{"compound": "the reaction Al(C2H5)3* → Al(C2H5)2* + C2H5* on Al-terminated RuAl(100) precovered with 5.6 Cl per nm²", "system": "1.07 nm² cell", "method": "RPBE//rev-vdW-DF2", "remark": "the search may have missed a lower arrangement of the layer", "activation energy from the adsorbed reactant [eV]": 0.21}
{"compound": "reaction Al(C2H5)3* → Al(C2H5)2* + C2H5* on the Al/Rh termination of RhAl(110) precovered by Cl at 5.9 per nm²", "system": "slab area 1.01 × 10⁻¹⁴ cm² per cell", "method": "r2SCAN+rVV10//rev-vdW-DF2", "remark": "the same calculation in rev-vdW-DF2 missed its lab check on clean surfaces' barriers; the layer rearranges into a higher form than its reference, and a lower one may exist; it may split as it lands; the saddle has no imaginary mode on a rigid slab", "activation energy from the adsorbed reactant [eV]": 0.46}
{"compound": "cleavage of Al(C2H5)Cl2* into Al(C2H5)Cl* and Cl* on the Al/Cu-terminated (101) surface of θ-phase CuAl2", "method": "r2SCAN+rVV10//rev-vdW-DF2", "remark": "the same calculation in rev-vdW-DF2 missed its lab check", "activation energy from the adsorbed reactant [eV]": 0.05, "apparent activation barrier, referenced to the gas-phase reactant [eV]": -1.67}
{"compound": "elementary step SiH4* → SiH3* + H* on CoSi(100) (Co/Si termination) precovered with 1.9 ethylcyclopentadienyl (EtCp) per nm²", "system": "slab area 1.56 × 10⁻¹⁴ cm² per cell", "method": "RPBE//rev-vdW-DF2", "remark": "it may split as it lands; the saddle has no imaginary mode on a rigid slab; the saddle is mainly another motion than the bond's breaking", "activation energy from the adsorbed reactant [eV]": 0.11}
{"compound": "reaction SiH2I2* → SiH2I* + I* on Ni/Si-terminated NiSi(111) precovered with 5.2 I per nm²", "system": "slab area 1.16 × 10⁻¹⁴ cm² per cell", "method": "r2SCAN+rVV10//rev-vdW-DF2", "remark": "the same calculation in rev-vdW-DF2 missed its lab check on clean surfaces' barriers; it may split as it lands; the surface itself rearranges", "activation energy from the adsorbed reactant [eV]": 1.70}
{"compound": "reaction Zr(CH3O)(MeCp)2(CH3)* → Zr(cyclo[C(CH3)CHCCHCH])(CH3O)(MeCp)(CH3)* + H* on Al-terminated D023-ZrAl3(110)", "method": "optB88-vdW//rev-vdW-DF2", "remark": "the same calculation in rev-vdW-DF2 missed its lab check", "activation energy from the adsorbed reactant [eV]": 0.98, "apparent activation barrier, referenced to the gas-phase reactant [eV]": -0.49}
{"compound": "the reaction Ru(EtCp)2* → Ru(cyclo[C(CH2CH3)CCHCHCH])(EtCp)* + H* on Ru(10-15) precovered with 1.2 (EtCp) per nm²", "system": "1.69 nm² cell", "method": "rev-vdW-DF2", "remark": "this method missed its lab check on clean surfaces' barriers; an adsorbate's ring lies on the surface, and has nearly left its metal; an adsorbed state may be short-lived", "activation energy from the adsorbed reactant [eV]": 0.48}
{"compound": "Al(CH2CHCH2)Cl2(ads) → Al(CH2CHCH2)Cl(ads) + Cl(ads) on Al-terminated Ni2Al3(10-11)", "method": "RPBE//rev-vdW-DF2", "activation energy from the adsorbed reactant [eV]": 0.08, "apparent activation barrier, referenced to the gas-phase reactant [eV]": -1.52}
{"compound": "the reaction Rh(cod)(Cp)* → Rh(cyclo[CCHCHCHCH])(cod)* + H* on Rh(211) precovered with 7.9 O per nm²", "system": "1.78 nm² cell, cod: 1,5-cyclooctadiene", "method": "optB88-vdW//rev-vdW-DF2", "remark": "the same calculation in rev-vdW-DF2 missed its lab check on clean surfaces' barriers; the surface itself rearranges; the layer rearranges into a higher form than its reference, and a lower one may exist; an adsorbate's ring lies on the surface, and has nearly left its metal", "activation energy from the adsorbed reactant [eV]": 1.08}
{"compound": "the reaction MoH2Cp2* → MoH2(cyclo[CCHCHCHCH])(Cp)* + H* on Mo(321) precovered with 10.8 O per nm²", "system": "1.67 nm² cell", "method": "r2SCAN+rVV10//rev-vdW-DF2", "remark": "the same calculation in rev-vdW-DF2 missed its lab check on clean surfaces' barriers; an adsorbate's ring lies on the surface, and has nearly left its metal; an adsorbed state may be short-lived; it may split as it lands; the barrier may be too low, as DFT didn't follow the whole path; the path may rise further; only an estimate, as no saddle converged", "activation energy from the adsorbed reactant [eV]": 0.45}
{"compound": "decomposition of NO* to N* and O* on Si-terminated HfSi(210) (b < c < a)", "method": "optB88-vdW//rev-vdW-DF2", "remark": "the same calculation in rev-vdW-DF2 missed its lab check", "activation energy from the adsorbed reactant [eV]": 0.43}
{"compound": "CCH2CH2CCCHCHC* → CCH2CH2C* + CCHCHC* on Ir(111) precovered with 3.9 N atoms/nm²", "system": "slab area 1.03 × 10⁻¹⁴ cm² per cell", "method": "rev-vdW-DF2", "remark": "this method missed its lab check on clean surfaces' barriers", "activation energy from the adsorbed reactant [eV]": 1.63, "reverse barrier referenced to the products adsorbed separately [eV]": 1.50, "coverage-induced shift of the transition-state energy from its clean-surface value, both relative to the gas phase [eV]": 1.35}
{"compound": "reaction ScCp2Cl* → ScCp2* + Cl* on Al/Sc-terminated Al3Sc(111) precovered with 6.9 Cl per nm²", "system": "slab area 2.03 × 10⁻¹⁴ cm² per cell", "method": "r2SCAN+rVV10//rev-vdW-DF2", "remark": "the same calculation in rev-vdW-DF2 missed its lab check on clean surfaces' barriers; an adsorbed state may be short-lived; the barrier may be too high, as the path starts above the reactants' lowest state", "activation energy from the adsorbed reactant [eV]": 0.74}
{"compound": "Co(CH2CHCH2)(CO)2(ads) → Co(CH2CHCH2)(CO)(ads) + CO(ads) on mixed-terminated (Co/Si) CoSi2(110)", "method": "RPBE//rev-vdW-DF2", "remark": "the saddle is mainly another motion than the bond's breaking", "activation energy from the adsorbed reactant [eV]": 0.64}
{"compound": "reaction Mo((CH3)3CN)2(N(CH3)2)2* → Mo(CH3C(CH2)(CH3)N)((CH3)3CN)(N(CH3)2)2* + H* on Si-terminated Mo5Si3(110)", "method": "RPBE//rev-vdW-DF2", "remark": "the barrier may be too low, as DFT didn't follow the whole path; the reactant is unbound in this method, so this means little", "activation energy from the adsorbed reactant [eV]": 1.46}
{"compound": "the reaction HfH(cyclo[CCHCHCHCH])(Cp)* → HfH(cyclo[CCHCHCHCH])* + (Cp)* on Hf/N-terminated HfN(100)", "method": "rev-vdW-DF2", "remark": "this method missed its lab check", "activation energy from the adsorbed reactant [eV]": 0.93}
{"compound": "reaction Hhfac* → hfac* + H* on Al/Cu-terminated η2-CuAl(001) (axes b < c < a)", "system": "Hhfac: hexafluoroacetylacetone (enol), hfac: hexafluoroacetylacetonate", "method": "r2SCAN+rVV10//rev-vdW-DF2", "remark": "the same calculation in rev-vdW-DF2 missed its lab check; the surface itself rearranges", "activation energy from the adsorbed reactant [eV]": 0.78, "apparent activation barrier, referenced to the gas-phase reactant [eV]": -2.44}
{"compound": "MoOBr4* → MoBr4* + O* on the Mo/Si-terminated (110) surface of tetragonal MoSi2", "method": "RPBE//rev-vdW-DF2", "activation energy from the adsorbed reactant [eV]": 0.79, "apparent activation barrier, referenced to the gas-phase reactant [eV]": -2.74}
{"compound": "reaction NiCp(NO)* → Ni(cyclo[CCHCHCHCH])(NO)* + H* on Ni-terminated δ-Ni2Si(100) (axes b < a < c)", "method": "RPBE//rev-vdW-DF2", "remark": "an adsorbate's ring lies on the surface, and has nearly left its metal", "activation energy from the adsorbed reactant [eV]": 1.22}
{"compound": "splitting of surface-bound TiCl4 into adsorbed TiCl3 and one chlorine adatom on the aluminum-terminated (110) face of Al3Ti precovered with 17.1 hydrogen atoms per square nanometer", "system": "slab area 1.4 × 10⁻¹⁴ cm² per cell", "method": "r2SCAN+rVV10//rev-vdW-DF2", "remark": "the same calculation in rev-vdW-DF2 missed its lab check on clean surfaces' barriers; an adsorbed state may be short-lived; the search may have missed a lower arrangement of the layer", "activation energy from the adsorbed reactant [eV]": 0.20}
{"compound": "the reaction AlI3* → AlI2* + I* on Al/Ni-terminated NiAl(110) precovered with 2.4 acac per nm²", "system": "1.64 nm² cell, acac: acetylacetonate", "method": "rev-vdW-DF2", "remark": "this method missed its lab check on clean surfaces' barriers; it may split as it lands; the saddle has no imaginary mode on a rigid slab; DFT didn't follow the whole path", "activation energy from the adsorbed reactant [eV]": 0.05}
{"compound": "CH3NCH2(a) → CH3NCH(a) + H(a) on the Pt(111) facet", "method": "r2SCAN+rVV10//rev-vdW-DF2", "remark": "the same calculation in rev-vdW-DF2 missed its lab check", "activation energy from the adsorbed reactant [eV]": 0.70, "apparent activation barrier, referenced to the gas-phase reactant [eV]": -1.29}
{"compound": "Ni(CH2CHCH2)2* → Ni(CH2CHCH2)* + CH2CHCH2* on Si-terminated NiSi2(111) with 5.2 CH3 nm⁻² preadsorbed", "system": "slab area 1.15 × 10⁻¹⁴ cm² per cell", "method": "optB88-vdW//rev-vdW-DF2", "remark": "the same calculation in rev-vdW-DF2 missed its lab check on clean surfaces' barriers; the barrier may be too high, as the path starts above the reactants' lowest state; the saddle has no imaginary mode on a rigid slab", "activation energy from the adsorbed reactant [eV]": 0.39, "apparent activation barrier, referenced to the gas-phase reactant [eV]": -1.34, "coverage-induced shift of the transition-state energy from its clean-surface value, both relative to the gas phase [eV]": 1.49}
{"compound": "AlH(CH3)2* → Al(CH3)2* + H* step on Al-terminated Al3Ta(110) at a CH3 precoverage of 8.6 nm⁻²", "system": "slab area 1.4 × 10⁻¹⁴ cm² per cell", "method": "rev-vdW-DF2", "remark": "this method missed its lab check on clean surfaces' barriers; an adsorbed state may be short-lived; the layer has a lower arrangement that the search missed; the layer rearranges into a higher form than its reference, and a lower one may exist", "activation energy from the adsorbed reactant [eV]": 1.45}